First-principles data

When breyite (CaO3Si) (P-1) is calculated with DFT (r2SCAN), the nearest-neighbour Si–O distance is 1.59 Å and the nearest-neighbour Ca–O distance is 2.28 Å.
We ran DFT (r2SCAN) on AlAu2GaY (P4/nmm) and found that its nearest-neighbour Au–Ga distance is 2.47 Å, its nearest-neighbour Au–Al distance is 2.56 Å and its nearest-neighbour Y–Ga distance is 3.24 Å.
When BaSrZn3 (Cmcm) is calculated with r²SCAN+rVV10, the nearest-neighbour Zn–Zn distance is 2.57 Å, the nearest-neighbour Sr–Zn distance is 3.33 Å and the nearest-neighbour Ba–Zn distance is 3.41 Å.
When NbSiTe (P4/nmm) is calculated with r²SCAN+rVV10, the nearest-neighbour Si–Si distance is 2.50 Å, the nearest-neighbour Nb–Si distance is 2.64 Å and the nearest-neighbour Nb–Te distance is 2.88 Å.
When Br6Cd2Sn (C2/m) is calculated with r²SCAN+rVV10, the nearest-neighbour Cd–Br distance is 2.77 Å and the nearest-neighbour Sn–Br distance is 2.97 Å.
We ran r²SCAN+rVV10 on As3SbSe6 (P21/m) and found that its nearest-neighbour As–Se distance is 2.40 Å and its nearest-neighbour Sb–Se distance is 2.67 Å.
When ordered Hf0.5Zr0.5O2 (Cmmm) is calculated with DFT (r2SCAN), the nearest-neighbour Hf–O distance is 2.09 Å and the nearest-neighbour Zr–O distance is 2.10 Å.
We ran r²SCAN+rVV10 on C10H8CdCl2N2 (Pban) and found that its nearest-neighbour H–C distance is 1.08 Å, its nearest-neighbour N–C distance is 1.34 Å, its nearest-neighbour C–C distance is 1.38 Å, its nearest-neighbour N–Cd distance is 2.34 Å and its nearest-neighbour H–Cl distance is 2.59 Å.
We ran r²SCAN+U+rVV10 on CrF3In (C2/m) and found that its nearest-neighbour Cr–F distance is 2.03 Å and its nearest-neighbour In–F distance is 2.28 Å.
We ran r²SCAN+rVV10 on EuBr2F (P63/mmc) and found that its nearest-neighbour Eu–F distance is 2.34 Å and its nearest-neighbour Eu–Br distance is 3.06 Å.
When Br5CPr3 (P-1) is calculated with r²SCAN+rVV10, the nearest-neighbour C–C distance is 1.40 Å, the nearest-neighbour Pr–C distance is 2.33 Å and the nearest-neighbour Pr–Br distance is 2.89 Å.
We ran r²SCAN+rVV10 on NiS2 (P21/c) and found that its nearest-neighbour S–S distance is 2.11 Å and its nearest-neighbour Ni–S distance is 2.18 Å.